Computed values

LaY15O24 (C2), (001)-oriented surface, top layer YO3, then 2 Y, from the bulk band edges; r2SCAN; E_vac − E_CBM: 0.71 eV
LiSi2B (P42/nmc), (101)-oriented surface, top layer Li, then 2 Si, from the bulk band edges; r2SCAN; E_vac − E_CBM: 2.66 eV
wurtzite AlN, complex of the H interstitial and a Be dopant on an Al site; PBE0; E(2-/0) - E_VBM: 4.82 eV
MgZn3S4 (P-43m), (110)-oriented surface, top layer Zn2S2, then MgZnS2, from the bulk band edges; HSE06; ionization energy: 7.08 eV
MgMoO4·H2O (P-1), N on O's site, site 2i at 0.41 0.03 0.22, in the growth that favours it most; r2SCAN with HSE06 band edges; formation energy with the Fermi level at midgap: 3.50 eV
Ba3Mn2PtO9 (R-3m), (10-11)-oriented surface, top layer half a plane of BaO, then Ba, from the bulk band edges; r2SCAN+U; ionization energy: 4.14 eV
YVO4 (Cmcm), Cl dopant on an O site, site 8f at 0 0.26 0.06; r2SCAN with HSE06 band edges (remark: further charges may be stable); E(0/+) - E_VBM: 3.38 eV; donor ionization energy (0/+): 1.50 eV
Th3In5 (Cmcm), (110)-oriented surface, top layer In, then In and 2 Th; r2SCAN; outward relaxation of surface In atoms relative to the slab center: 0.04 angstrom